Calculations on the reaction O-SiH2I* + N2O → O-SiHI(OH)* + N2 (oxidant's insertion; following O-H* + SiH2I2 → O-SiH2I* + HI; the grafted Si is bonded to one O of the surface) on (101) face of α-cristobalite (SiO2) bearing 4.9 single silanols (≡Si–OH) per square nanometre (periodic cell with a 1.63 nm² cross section) with HSE06-D3(BJ)//r2SCAN+rVV10 with a ωB97M-V cluster correction (remark: not checked against measurements) yield a reactant E_ad (negative for exothermic adsorption) of -0.30 eV, an energy of the separated products relative to the separated reactants of -4.73 eV, a reaction energy ΔE_r before product desorption, referenced to the separated reactants of -4.86 eV and a desorption energy of the gas-phase product of 0.13 eV.